PBEsol run on Ca4FeMnNiC5 (Cm) (remark: doubtful: the cell and its end members may not have kept one structure) finished: ΔE_mix vs. C2/m Ca4FeNi2C5 and C2/m Ca4FeMn2C5 = -11.50 meV atom⁻¹